Formula; Case; Theory; Remark; Maximum restoring force on OH [eV/Å]; Height gain of the OH at peak restoring force [Å]; OH exit angle relative to the normal as it clears the surface [degrees]; Parallel kinetic energy E∥ of OH on clearing the surface [eV]; Internal kinetic energy of OH at the moment of escape [eV]; Kinetic energy in the slab upon escape of the OH species [eV]
rearranged form of amorphous HfO2 with F, then modified (added HF: 0.8 per nm²); recoil ejection of OH from the surface, kick along the outward normal to the group OH as a whole, which has 2 O-Hf bonds to the surface and whose O lies 2.52 Å below the highest atom, 1.19 nm² cell at 0 K, one trajectory after a recoil of 11.13 eV; r²SCAN molecular dynamics; a learned potential made the glass; 5.32; 1.61; 31; 0.39; 0.08; 1.90